DFT results

Formula, Case, Theory, Remark, Result
a free-standing (010) film of 6 cation layers cut from monoclinic (P21/c) HfO2, with 1 × (O replaced by 2 Cl) on each face per 26 Å² cell, HSE06 on r²SCAN+rVV10 geometries, not checked against measurements; the k-mesh can miss a band edge, Eea relative to the bulk conduction-band edge (mean of both sides) 3.67 eV
a free-standing (110) film of 6 cation layers cut from tetragonal (P42/nmc) ZrO2, "indexed on a 3.6 × 3.6 × 5.2 Å cell, with 3 H2O taken up on each face per 26 Å² cell", r²SCAN+rVV10, not checked against measurements; some molecules are loosely bound and turn easily; sensitive to the arrangement of H; the k-mesh can miss a band edge, Eea relative to the bulk conduction-band edge (mean of both sides) 1.60 eV
"t-Hf0.5Zr0.5O2 (100) slab in vacuum (P42/nmc, 8 cation layers)", "cations ordered in alternating Hf and Zr planes, 5 H2O added to each face of the 37 Å² surface cell, Miller indices for a 3.6 × 3.6 × 5.2 Å cell", r²SCAN+rVV10, not checked against measurements; some molecules are loosely bound and turn easily; sensitive to the arrangement of H; the k-mesh can miss a band edge, "electron affinity (EA) from the bulk conduction band minimum, higher-vacuum-level face 1.40 eV; χ (bulk CBM, lower-E_vac side) 0.74 eV"
free-standing α-PbO2-type (Pbcn) TiO2(001) slab with 3 cation layers, "clean slab, indexed to a 4.5 × 5.5 × 4.9 Å bulk cell", one-shot HSE06 on r²SCAN+rVV10 orbitals and geometries, not checked against measurements; one-shot gaps come out too wide in this compound; the k-mesh can miss a band edge, Eea relative to the bulk conduction-band edge (mean of both sides) 3.57 eV